{"formula": "GeSi2O6", "sg": "C2, No. 5", "case": "Al_{Si}, dopant: Al, 12.5%", "xc": "GGA-PBE", "lattice constant a [Å]": 8.850, "lattice constant b [Å]": 5.058, "lattice constant c [Å]": 5.604, "mean distance from the doped site to its 4 nearest neighbours [Å]": 1.760, "change in volume per atom [%]": 2.059}
{"formula": "GeC7", "sg": "P-43m, No. 215", "case": "neutral v_{C} (next to 3 C and 1 Ge), Ge-rich environment, 64 atoms per supercell", "xc": "PET-OMat-S (machine-learned potential)", "formation energy [eV]": 0.33}